crystal; symmetry; functional; remark; result
ErFeC2; Amm2; r²SCAN; -; "mean density of states in a window of roughly ±0.2 eV centred on E_F 0.795 states/eV per atom; average band velocity magnitude at E_F 1.697 10⁵ m/s; spin polarization P close to the Fermi level -73.52 %; largest on-site spin moment 2.781 Bohr magnetons"
Fe4CoNi3; P4mm; GGA-PBEsol; doubtful; magnetic moment 1.6 Bohr magnetons per atom